Computed values

compound, symmetry, system, functional, remark, binding energy (positive if they attract) [eV]
cubic molybdenum, Im-3m, "Al_Mo-B_i pair, supercell of 108 sites, pair distance 1.96 Å, 4 shared host neighbours, B with 5 neighbouring Mo", DFT (r2SCAN), "not checked against measurements; too high if a lone guest has a lower form; the interaction reaches far, so further shells and periodic images may matter", 0.354